DFT results

crystal; system; theory; remark; result
reaction O2* → 2 O* on Ru(0001) precovered with 2.0 tmm per nm²; 1.02 nm² cell, tmm: trimethylenemethane; RPBE//rev-vdW-DF2; "an adsorbed state may be short-lived; it may split as it lands; no saddle, as the path falls straight to the products; the top lies below the separated reactants or products"; energy of the proposed path's top above the adsorbed reactant -0.06 eV
Mo(C2H5)Br3(ads) → MoBr3(ads) + C2H5(ads) on Mo(110); -; r2SCAN+rVV10//rev-vdW-DF2; "the same calculation in rev-vdW-DF2 missed its lab check; a lower path, on which other bonds change too, may exist; no saddle was found on the path; a reactant or product has no intact minimum; further bonds break past the saddle"; energy of the proposed path's top above the adsorbed reactant 0.49 eV
reaction Mo(CH3C(CH2)(CH3)N)((CH3)3CN)* → Mo((CH3)3CN)* + CH3C(CH2)(CH3)N* on Si-terminated tetragonal MoSi2(112); -; r2SCAN+rVV10//rev-vdW-DF2; "the same calculation in rev-vdW-DF2 missed its lab check; a much lower path may exist; no saddle, and the path may rise further"; energy of the proposed path's top above the adsorbed reactant 1.05 eV
the reaction C2H2* → 2 CH* on Ir(111) precovered with 3.9 C per nm²; 1.03 nm² cell; optB88-vdW//rev-vdW-DF2; "the same calculation in rev-vdW-DF2 missed its lab check on clean surfaces' barriers; the search may have missed a lower arrangement of the layer; the barrier may be far too high, as the top wasn't joined to the reactant; no saddle, as the path falls straight to the products"; "energy of the proposed path's top above the adsorbed reactant 0.88 eV; energy of the proposed path's top above the separately adsorbed products 1.06 eV"
the reaction Rh(CH2CHCHCH2)(Cp)* → Rh(CH2CHCHCH2)* + (Cp)* on Rh(211); -; r2SCAN+rVV10//rev-vdW-DF2; "the same calculation in rev-vdW-DF2 missed its lab check; no saddle, and the path may rise further; the slab's lower magnetic state isn't used"; "energy of the proposed path's top above the adsorbed reactant 0.12 eV; energy of the proposed path's top relative to the gas-phase reactant -4.26 eV"